formula & symmetry & system & theory & 5 nm particle formation energy from slabs optimized with a machine learning potential rather than DFT [eV per atom] \\
\hline
Y$_4$C$_2$PI & R$\bar{3}$m & - & r2SCAN+rVV10, with faces that a learned potential relaxed and DFT didn't & -0.910 \\
SrCuSF & P4/nmm & - & r2SCAN, with faces that a learned potential relaxed and DFT didn't & -2.211 \\
NdB$_3$O$_6$ & C2/c & - & r2SCAN, with faces that a learned potential relaxed and DFT didn't & -2.885 \\
Ba$_3$ErRhO$_6$ (barium erbium rhodium oxide) & R$\bar{3}$c & - & r2SCAN, with faces that a learned potential relaxed and DFT didn't & -2.634 \\
ScTi$_2$Sb (scandium titanium antimonide) & Cmcm & - & r2SCAN+rVV10, with faces that a learned potential relaxed and DFT didn't & -0.389 \\
MgZr & P-3m1 & face: (0 0 1) & r2SCAN, with faces that a learned potential relaxed and DFT didn't & 0.259 \\
Ti$_2$Hg$_2$O (titanium mercury oxide) & P$\bar{3}$m1 & face: (0 0 1) & r2SCAN, with faces that a learned potential relaxed and DFT didn't & -0.934 \\
Ca$_2$CuAsF$_2$ & P6$_3$/mmc & - & r2SCAN, with faces that a learned potential relaxed and DFT didn't & -2.399 \\
EuO(OH) & P21/m & - & r2SCAN, with faces that a learned potential relaxed and DFT didn't & -2.335 \\
Ni$_2$GeTe & P3m1 & face: (0 0 1) & r2SCAN, with faces that a learned potential relaxed and DFT didn't & 0.046 \\
LaAl$_3$C$_3$ (lanthanum aluminum carbide) & Pm$\bar{3}$n & - & r2SCAN, with faces that a learned potential relaxed and DFT didn't & -0.038 \\
EuAl$_2$Ge$_2$ (europium aluminum germanide) & P$\bar{3}$m1 & face: (0 0 1) & r2SCAN, with faces that a learned potential relaxed and DFT didn't & -0.365 \\